{"compound": "CaZrO3", "space_group": "Pnma", "method": "PBE", "computed band gap [eV]": 4.17}
{"compound": "TiSiC2", "space_group": "P3m1", "method": "PW91", "computed band gap [eV]": 0.42}